First-principles data

DFT (r2SCAN) predicts that an Bi atom dissolved interstitially in amorphous Ru₈₀P₂₀ (relaxed from the largest voids, site-averaged) (remark: a learned potential made the glass) has a Bi Bader charge in the transition state for the lowest-barrier migration hop of 0.48 e, a volume of the Bader basin of Bi at the easiest hop's saddle of 18.8 Å³, a magnetic moment of Bi at the easiest hop's saddle of 0 μB and a first-neighbor distance of Bi at the saddle of the hop with the lowest activation energy of 2.61 angstrom.

HSE06-D3(BJ)//r2SCAN+rVV10 with a ωB97M-V cluster correction predicts that the etch step (*N)2(*NH)SiF + HF(g) + HF(g) → (*N)(*NH)SiF2 + *NH + HF(g) (HF breaking the Si-N back bond (to *N), with a second HF as the proton's relay) on β-Si₃N₄(0001) with F and NH coverages of 6.0 and 6.0 nm⁻² (cell area 1.50 nm²) (remark: r2SCAN+rVV10 missed its lab check on barriers; the saddle may be that of another motion) has an intrinsic activation barrier (referenced to the adsorbed reactants) of 0.99 eV, an ETS (relative to separated reactants) of 0.38 eV and an overall Ea (max. rise from any state to a later one, incl. desorption) of 0.99 eV.

HSE06 on r2SCAN geometries gives an Ni atom dissolved interstitially in amorphous Al₂SiO₅ (charge state q = 0, lowest-energy site per supercell, averaged over supercells) (remark: not checked against measurements; a learned potential made the glass) a formation energy with μ_Ni set to the energy of an isolated Ni atom of -1.36 eV.

DFT (r2SCAN) predicts that Hf on Ga's site near the interface of amorphous Al2O3 on β-Ga2O3(-201) (at a depth of 2.3 Å inside the β-Ga₂O₃, measured from interface 1) (remark: one site in one model; shallow levels aren't counted) has a stable charge across the gap of β-Ga2O3 of 1 e.

RPBE on rescaled r2SCAN geometries gives He trapped at a vacancy of Al in TiAlN2 (I41/amd) (remark: not checked against measurements; the lone vacancy reconstructs, with one Ti atom moved from its own site to a site of Al) a common logarithm of the vacancy content per matrix atom that puts half of the He in He–vacancy complexes at 100 °C of -51.6, a common logarithm of the vacancy content per matrix atom that puts half of the He in He–vacancy complexes at 400 °C of -28.6 and a common logarithm of the vacancy content per matrix atom that puts half of the He in He–vacancy complexes at 800 °C of -18.0.

DFT (r2SCAN) gives an O atom (neighbours Zn at 1.91 Å (which has 4 O), Zn at 1.92 Å (4 O), In at 2.09 Å (6 O)) in amorphous In-Zn mixed oxide with a molar In-to-Zn ratio of 1:3 (non-defective cell, melt-quench realization 6) (remark: not checked against measurements; a learned potential made the glass) an O 1s XPS binding energy shift (initial-state approximation) referenced to the mean of all O sites in the defect-free film of -0.30 eV.

LAK on r2SCAN geometries predicts that a Zn atom (bonded to 5 O; to 4 O without the defect; 2.41 Å from the defect) at interstitial H (charge +1; as a hydroxyl; nearest metals Ga at 2.2 Å, Zn at 2.4 Å, Zn at 2.6 Å, Ga at 2.9 Å and In at 2.9 Å) in amorphous multicomponent oxide with In, Ga and Zn cations in a mole ratio of 2:1:3 (remark: such values missed their lab check; a learned potential made the glass) has an electric quadrupole interaction constant C_Q(⁶⁷Zn) of -28.7 MHz.

optB86b-vdW on r2SCAN geometries gives dissolved Zn in IrO₂ (P4₂/mnm, No. 136) (Δμi ≤ 0 and vacancy E_f ≥ 0 as the only bounds on the rich limits, no limits from other compounds) (remark: not checked against measurements; this route is in doubt) an equilibrium Ea for interstitial diffusion from the ground-state site, Ir-rich of 3.34 eV and an equilibrium Ea for interstitial diffusion from the ground-state site, O-rich of 6.18 eV.

rev-vdW-DF2 gives CH₃CH₂CH₃ on Al-terminated D0₂₃-ZrAl₃(110) a C–C bond length in the adsorbate of 1.53 angstrom.

rev-vdW-DF2 gives an ordered monolayer of the phosphonic acid C8H19O3P (R-PO(OH)2 → RPO3H* + H*, R = octyl, H* on a surface anion) on bare hexagonal La₂O₃(0001) (remark: not checked against measurements; a small difference, which magnifies errors; at one density or more, protons moved, so the layer isn't quite the equation's product; at one density or more, includes a rearrangement of the surface) a ΔE_rxn per additional molecule for a coverage change from 2.99 to 3.74 nm⁻² (exothermic if negative) of -3.9 eV and a ΔE_rxn per additional molecule for a coverage change from 3.74 to 4.99 nm⁻² (exothermic if negative) of 0.2 eV.

DFT (r2SCAN) gives Si at the In position in InP (charge +1, Td symmetry, local vibrational mode: the 2nd highest of 2 found about its light atoms, 3-fold degenerate, in a phonon gap) (remark: its lab check passed, but had no case like this; further local modes may be missing) a harmonic frequency ω of 209 cm-1, a harmonic frequency calculated in the 64-atom host supercell with one k-point of 209 cm-1 and a harmonic vibrational frequency with silicon-30 substituted for the defect's silicon-28 atom of 207 cm-1.

PBEsol on HSE06 geometries predicts that Li on Al's site next to Zn on Al's site in wurtzite AlN (P63mc) (charge -1, spin 1, about Cs symmetry, nucleus: N with 2 Al at 1.86 Å, 1 Zn at 1.98 Å and 1 Li at 2.15 Å, 3.49 Å from the atom with the most spin) has an isotropic hyperfine parameter A_iso of ¹⁴N of 7.38 MHz, an axial part b of the ¹⁴N hyperfine interaction (A∥ = a_iso + 2b) of 12.0 MHz, an e²Qq/h (¹⁴N) of 3.66 MHz and an integrated spin magnetization in the atom's Voronoi volume of 0.600 electrons.